DFT results

compound	symmetry	case	method	calculated band gap Eg [eV]	experimental value
ordered In₀.₂Ga₀.₈As	Imm2, no. 44	-	DFT-HSE06	1.0	In0.2Ga0.8As (alloy, F-43m): band gap = 1.13 eV (film, 300 K, direct, epitaxial single crystal on (100) GaAs, n = 1e17 to 1e18 cm-3, electroreflectance)
Mg2AgAlSe4	I-42m	+2.4% biaxial strain in the (001) plane	AM05	1.7	-
SrGeNb₂O₈	C2/m, no. 12	-	DFT (LDA)	3.9	-
Cd7S2Se2Te3	R3m	-	DFT-HSE06	0.8	-